isolated P⁰–Mo⁰ atom pair, lowest electronic state found, unrestricted calculation; scalar-relativistic r2SCAN; ⟨S²⟩(R = 0.5 Å): 0.75; ⟨S²⟩(R = 0.6 Å): 0.76; ⟨S²⟩(R = 0.7 Å): 0.75; ⟨S²⟩(R = 0.8 Å): 0.76; ⟨S²⟩(R = 0.9 Å): 0.76; ⟨S²⟩(R = 1 Å): 0.76
isolated Li⁰–F⁰ atom pair, lowest electronic state found, unrestricted calculation; scalar-relativistic r2SCAN; ⟨S²⟩(R = 0.6 Å): 0.00; ⟨S²⟩(R = 0.7 Å): 0.00; ⟨S²⟩(R = 0.8 Å): 0.00; ⟨S²⟩(R = 0.9 Å): 0.00; ⟨S²⟩(R = 1 Å): 0.00; ⟨S²⟩(R = 1.1 Å): 0.00
isolated Li⁰–S⁰ atom pair, lowest electronic state found, unrestricted calculation; scalar-relativistic r2SCAN; ⟨S²⟩(R = 1.2 Å): 0.76; ⟨S²⟩(R = 1.3 Å): 0.76; ⟨S²⟩(R = 1.4 Å): 0.76; ⟨S²⟩(R = 1.5 Å): 0.76; ⟨S²⟩(R = 1.6 Å): 0.76
an isolated pair of neutral Sb and Re atoms, lowest electronic state found, spin-unrestricted; scalar-relativistic r2SCAN; ⟨S²⟩(R = 1.5 Å): 2.02; ⟨S²⟩(R = 1.6 Å): 2.02; ⟨S²⟩(R = 1.8 Å): 1.01; ⟨S²⟩(R = 2 Å): 2.15; ⟨S²⟩(R = 2.2 Å): 2.42; ⟨S²⟩(R = 2.4 Å): 6.39
isolated F⁰–In⁰ atom pair, lowest electronic state found, unrestricted calculation; scalar-relativistic r2SCAN; ⟨S²⟩(R = 0.2 Å): 2.01; ⟨S²⟩(R = 0.25 Å): 2.01; ⟨S²⟩(R = 0.3 Å): 2.01; ⟨S²⟩(R = 0.35 Å): 2.01; ⟨S²⟩(R = 0.4 Å): 2.02; ⟨S²⟩(R = 0.45 Å): 2.03
isolated neutral Ne–Ne diatomic system, lowest electronic state found, unrestricted calculation; scalar-relativistic r2SCAN; ⟨S²⟩(R = 0.8 Å): 0.00; ⟨S²⟩(R = 0.9 Å): 2.00; ⟨S²⟩(R = 1 Å): 2.00; ⟨S²⟩(R = 1.1 Å): 0.00; ⟨S²⟩(R = 1.2 Å): 0.00; ⟨S²⟩(R = 1.3 Å): 0.00
isolated H⁰–Zn⁰ atom pair, lowest electronic state found, unrestricted calculation; scalar-relativistic r2SCAN; ⟨S²⟩(R = 1.2 Å): 0.76; ⟨S²⟩(R = 1.3 Å): 0.76; ⟨S²⟩(R = 1.4 Å): 0.76
isolated Sr⁰–Sb⁰ atom pair, lowest electronic state found, unrestricted calculation; scalar-relativistic r2SCAN; ⟨S²⟩(R = 0.3 Å): 8.75; ⟨S²⟩(R = 0.35 Å): 3.77; ⟨S²⟩(R = 0.4 Å): 3.75; ⟨S²⟩(R = 0.45 Å): 3.76; ⟨S²⟩(R = 0.5 Å): 8.76; ⟨S²⟩(R = 0.6 Å): 3.77
an isolated pair of neutral Ca and La atoms, lowest electronic state found, spin-unrestricted; scalar-relativistic r2SCAN; ⟨S²⟩(R = 0.25 Å): 0.76; ⟨S²⟩(R = 0.3 Å): 0.76; ⟨S²⟩(R = 0.35 Å): 3.76; ⟨S²⟩(R = 0.4 Å): 1.76; ⟨S²⟩(R = 0.45 Å): 1.76; ⟨S²⟩(R = 0.5 Å): 3.75
isolated He⁰–Fe⁰ atom pair, lowest electronic state found, unrestricted calculation; scalar-relativistic r2SCAN; ⟨S²⟩(R = 0.6 Å): 2.01; ⟨S²⟩(R = 0.7 Å): 1.00; ⟨S²⟩(R = 0.8 Å): 2.02; ⟨S²⟩(R = 0.9 Å): 2.06; ⟨S²⟩(R = 1 Å): 2.16; ⟨S²⟩(R = 1.1 Å): 2.33
an isolated pair of neutral Zn and Kr atoms, lowest electronic state found, spin-unrestricted; scalar-relativistic r2SCAN; ⟨S²⟩(R = 0.25 Å): 0.00; ⟨S²⟩(R = 0.3 Å): 2.01; ⟨S²⟩(R = 0.35 Å): 2.01; ⟨S²⟩(R = 0.4 Å): 2.01; ⟨S²⟩(R = 0.45 Å): 2.00; ⟨S²⟩(R = 0.5 Å): 2.00
isolated Be⁰–Ga⁰ atom pair, lowest electronic state found, unrestricted calculation; scalar-relativistic r2SCAN; ⟨S²⟩(R = 0.1 Å): 0.76; ⟨S²⟩(R = 0.125 Å): 0.76; ⟨S²⟩(R = 0.15 Å): 0.76; ⟨S²⟩(R = 0.2 Å): 0.76; ⟨S²⟩(R = 0.25 Å): 0.76; ⟨S²⟩(R = 0.3 Å): 0.76
isolated Fe⁰–Sr⁰ atom pair, lowest electronic state found, unrestricted calculation; scalar-relativistic r2SCAN; ⟨S²⟩(R = 0.6 Å): 0.23; ⟨S²⟩(R = 0.7 Å): 0.74; ⟨S²⟩(R = 0.8 Å): 0.00; ⟨S²⟩(R = 0.9 Å): 0.00; ⟨S²⟩(R = 1 Å): 0.00; ⟨S²⟩(R = 1.1 Å): 0.00
an isolated pair of neutral Sn and I atoms, lowest electronic state found, spin-unrestricted; scalar-relativistic r2SCAN; ⟨S²⟩(R = 2.4 Å): 0.76
isolated Br⁰–Lu⁰ atom pair, lowest electronic state found, unrestricted calculation; scalar-relativistic r2SCAN; ⟨S²⟩(R = 0.35 Å): 0.00; ⟨S²⟩(R = 0.4 Å): 0.00; ⟨S²⟩(R = 0.45 Å): 0.00; ⟨S²⟩(R = 0.5 Å): 0.00; ⟨S²⟩(R = 0.6 Å): 0.00; ⟨S²⟩(R = 0.7 Å): 0.00
isolated Tc⁰–Te⁰ atom pair, lowest electronic state found, unrestricted calculation; scalar-relativistic r2SCAN; ⟨S²⟩(R = 0.35 Å): 0.76; ⟨S²⟩(R = 0.4 Å): 3.77; ⟨S²⟩(R = 0.45 Å): 3.76; ⟨S²⟩(R = 0.5 Å): 8.76; ⟨S²⟩(R = 0.6 Å): 3.76; ⟨S²⟩(R = 0.7 Å): 0.76
an isolated pair of neutral Ne and Ta atoms, lowest electronic state found, spin-unrestricted; scalar-relativistic r2SCAN; ⟨S²⟩(R = 0.25 Å): 0.77; ⟨S²⟩(R = 0.3 Å): 0.76; ⟨S²⟩(R = 0.35 Å): 0.75; ⟨S²⟩(R = 0.4 Å): 0.75; ⟨S²⟩(R = 0.45 Å): 0.75; ⟨S²⟩(R = 0.5 Å): 0.75
isolated Mg⁰–Si⁰ atom pair, lowest electronic state found, unrestricted calculation; scalar-relativistic r2SCAN; ⟨S²⟩(R = 2.4 Å): 2.25
isolated Rh⁰–Ta⁰ atom pair, lowest electronic state found, unrestricted calculation; scalar-relativistic r2SCAN; ⟨S²⟩(R = 0.35 Å): 2.00; ⟨S²⟩(R = 0.4 Å): 0.77; ⟨S²⟩(R = 0.45 Å): 6.02; ⟨S²⟩(R = 0.5 Å): 6.00; ⟨S²⟩(R = 0.6 Å): 6.00; ⟨S²⟩(R = 0.7 Å): 6.00
isolated Ar⁰–W⁰ atom pair, lowest electronic state found, unrestricted calculation; scalar-relativistic r2SCAN; ⟨S²⟩(R = 0.3 Å): 2.01; ⟨S²⟩(R = 0.35 Å): 2.01; ⟨S²⟩(R = 0.4 Å): 2.03; ⟨S²⟩(R = 0.45 Å): 2.02; ⟨S²⟩(R = 0.5 Å): 2.02; ⟨S²⟩(R = 0.6 Å): 2.01
isolated Mn⁰–Ga⁰ atom pair, lowest electronic state found, unrestricted calculation; scalar-relativistic r2SCAN; ⟨S²⟩(R = 1.2 Å): 2.08; ⟨S²⟩(R = 1.3 Å): 6.19; ⟨S²⟩(R = 1.4 Å): 6.21; ⟨S²⟩(R = 1.5 Å): 6.26; ⟨S²⟩(R = 1.6 Å): 6.35; ⟨S²⟩(R = 1.8 Å): 6.59
isolated Ca⁰–Sr⁰ atom pair, lowest electronic state found, unrestricted calculation; scalar-relativistic r2SCAN; ⟨S²⟩(R = 1.2 Å): 1.00; ⟨S²⟩(R = 1.3 Å): 2.00; ⟨S²⟩(R = 1.4 Å): 2.00; ⟨S²⟩(R = 1.5 Å): 2.02; ⟨S²⟩(R = 1.6 Å): 2.02; ⟨S²⟩(R = 1.8 Å): 2.01
an isolated pair of neutral Ge and Pt atoms, lowest electronic state found, spin-unrestricted; scalar-relativistic r2SCAN; ⟨S²⟩(R = 1.4 Å): 0.00; ⟨S²⟩(R = 1.5 Å): 0.00; ⟨S²⟩(R = 1.6 Å): 0.00; ⟨S²⟩(R = 1.8 Å): 0.00; ⟨S²⟩(R = 2 Å): 0.00
isolated F⁰–Cs⁰ atom pair, lowest electronic state found, unrestricted calculation; scalar-relativistic r2SCAN; ⟨S²⟩(R = 0.2 Å): 2.00; ⟨S²⟩(R = 0.25 Å): 2.00; ⟨S²⟩(R = 0.3 Å): 2.00; ⟨S²⟩(R = 0.35 Å): 2.00; ⟨S²⟩(R = 0.4 Å): 2.01; ⟨S²⟩(R = 0.45 Å): 2.00
isolated Ti⁰–Ag⁰ atom pair, lowest electronic state found, unrestricted calculation; scalar-relativistic r2SCAN; ⟨S²⟩(R = 2 Å): 3.77; ⟨S²⟩(R = 2.2 Å): 3.78; ⟨S²⟩(R = 2.4 Å): 3.79
an isolated pair of neutral F and Zr atoms, lowest electronic state found, spin-unrestricted; scalar-relativistic r2SCAN; ⟨S²⟩(R = 1 Å): 3.75; ⟨S²⟩(R = 1.1 Å): 3.75; ⟨S²⟩(R = 1.2 Å): 3.75; ⟨S²⟩(R = 1.3 Å): 0.77; ⟨S²⟩(R = 1.4 Å): 0.77; ⟨S²⟩(R = 1.5 Å): 3.75
isolated As⁰–Cs⁰ atom pair, lowest electronic state found, unrestricted calculation; scalar-relativistic r2SCAN; ⟨S²⟩(R = 1.3 Å): 0.00; ⟨S²⟩(R = 1.4 Å): 0.00; ⟨S²⟩(R = 1.5 Å): 0.00; ⟨S²⟩(R = 1.6 Å): 0.00; ⟨S²⟩(R = 1.8 Å): 0.00; ⟨S²⟩(R = 2 Å): 0.00
isolated Ne⁰–Co⁰ atom pair, lowest electronic state found, unrestricted calculation; scalar-relativistic r2SCAN; ⟨S²⟩(R = 0.15 Å): 0.76; ⟨S²⟩(R = 0.2 Å): 0.76; ⟨S²⟩(R = 0.25 Å): 0.75; ⟨S²⟩(R = 0.3 Å): 0.75; ⟨S²⟩(R = 0.35 Å): 0.78; ⟨S²⟩(R = 0.4 Å): 0.78
isolated neutral S–S diatomic system, lowest electronic state found, unrestricted calculation; scalar-relativistic r2SCAN; ⟨S²⟩(R = 1 Å): 2.01; ⟨S²⟩(R = 1.1 Å): 2.01; ⟨S²⟩(R = 1.2 Å): 2.01; ⟨S²⟩(R = 1.3 Å): 2.01; ⟨S²⟩(R = 1.4 Å): 2.01; ⟨S²⟩(R = 1.5 Å): 2.01
isolated Fe⁰–Kr⁰ atom pair, lowest electronic state found, unrestricted calculation; scalar-relativistic r2SCAN; ⟨S²⟩(R = 0.25 Å): 0.00; ⟨S²⟩(R = 0.3 Å): 0.00; ⟨S²⟩(R = 0.35 Å): 2.01; ⟨S²⟩(R = 0.4 Å): 6.00; ⟨S²⟩(R = 0.45 Å): 6.00; ⟨S²⟩(R = 0.5 Å): 0.00
isolated H⁰–Mn⁰ atom pair, lowest electronic state found, unrestricted calculation; scalar-relativistic r2SCAN; ⟨S²⟩(R = 0.05 Å): 6.02; ⟨S²⟩(R = 0.07 Å): 6.02; ⟨S²⟩(R = 0.1 Å): 6.02; ⟨S²⟩(R = 0.125 Å): 6.02; ⟨S²⟩(R = 0.15 Å): 6.02; ⟨S²⟩(R = 0.2 Å): 6.02
isolated Co⁰–Se⁰ atom pair, lowest electronic state found, unrestricted calculation; scalar-relativistic r2SCAN; ⟨S²⟩(R = 0.6 Å): 0.76; ⟨S²⟩(R = 0.7 Å): 0.76; ⟨S²⟩(R = 0.8 Å): 0.76; ⟨S²⟩(R = 0.9 Å): 0.79; ⟨S²⟩(R = 1 Å): 3.75; ⟨S²⟩(R = 1.1 Å): 3.76